unsupported (010) nanosheet comprising 7 cationic layers of orthorhombic Pca21-ZrO2, polar axis c, bare by r2SCAN on r2SCAN+rVV10 geometries (remark: not checked against measurements) -> specific surface energy (mean of both faces) 1.88 J/m2, energy with respect to the bulk monoclinic (P21/c) phase 499.9 meV per cation, bulk energy difference ΔE, parent phase minus monoclinic (P21/c) phase 50.0 meV per cation, absolute electrostatic potential energy difference between the vacuum regions on either side of the slab 0.14 eV
free-standing (101) slab of tetragonal (P42/nmc) HfO2 with 5 cation layers, indexed on a 3.6 × 3.6 × 5.2 Å cell, with 1 H2O taken up on each face per 45 Å² cell by PBEsol on r2SCAN+rVV10 geometries (remark: the same calculation in r2SCAN+rVV10 missed its lab check) -> specific surface energy (mean of both faces, relative to the crystal and free H2O at 0 K) 0.62 J/m2, energy of adsorption on the initially bare film, per H2O (negative when energetically favoured) -1.725 eV
unsupported (010) nanosheet comprising 3 cationic layers of orthorhombic Pca21-Hf0.5Zr0.5O2, polar axis c, Hf and Zr in alternate planes, bare by HSE06 on r2SCAN+rVV10 geometries (remark: not checked against measurements; it may have no barrier to the lower form; only metastable) -> specific surface energy (mean of both faces) 2.15 J/m2, energy with respect to the bulk monoclinic (P21/c) phase 1252.3 meV per cation, absolute electrostatic potential energy difference between the vacuum regions on either side of the slab 0.11 eV
Ni2Si (space group Pnma), (110) surface, outer planes as cut: Ni/Ni/Si/Si at depths of 0.0/0.4/0.5/0.7 Å, axes: 5.0 × 3.7 × 7.0 Å by optB88-vdW//rev-vdW-DF2 (remark: not checked against measurements) -> specific surface energy 2.03 J/m2
ZrSi2 (space group Cmcm), (011) surface, outer planes as cut: Si/Si/Zr/Si2 at depths of 0.0/0.4/0.6/1.1 Å, axes: 3.7 × 14.8 × 3.7 Å by optB88-vdW//rev-vdW-DF2 (remark: not checked against measurements; the surface reconstructs far from this termination) -> specific surface energy (at mid-range chemical potentials) 1.69 J/m2
unsupported (10-10) nanosheet of 6 cation layers taken from the wurtzite polymorph of ZnO (P6_3mc), bare by LDA on r2SCAN+rVV10 geometries (remark: not checked against measurements) -> specific surface energy (mean of both faces) 1.13 J/m2, ΔE vs. bulk WZ (P63mc) 198.1 meV per cation, absolute electrostatic potential energy difference between the vacuum regions on either side of the slab 0.01 eV
C2/m β-Ga2O3 as a free-standing (100) film of 6 cation layers, indexed on a 12.2 × 3.0 × 5.8 Å cell, 2×1 cell, with 1 × (3 O replaced by 2 N) on each face per 35 Å² cell by r2SCAN+rVV10 (remark: not checked against measurements) -> specific surface energy (mean of both faces, relative to the crystal and free NH3 and H2O at 0 K) 3.04 J/m2, energy relative to the bulk β (C2/m) phase and free NH3 and H2O at 0 K 558.5 meV per cation, substitution energy relative to the bare film per 3 O replaced with 2 N, with NH3 as reactant and H2O as product (negative if favourable) 4.741 eV, absolute electrostatic potential energy difference between the vacuum regions on either side of the slab 0.00 eV, ionization energy shift with respect to the bare film (referenced to the bulk band edge, average of both faces) 0.75 eV
TiN (space group #225), (9 -1 1) surface, unreconstructed, vicinal to (100), second lowest-energy edge termination in PBEsol at midway chemical potentials, whose least coordinated atom is Ti with 3 neighbours, with 0.5 fewer N atoms per period than the crystal and its terraces would have by LDA on rescaled PBEsol geometries (remark: not checked against measurements) -> specific surface energy (chemical potentials midway between the pure elements' limits) 2.26 J/m2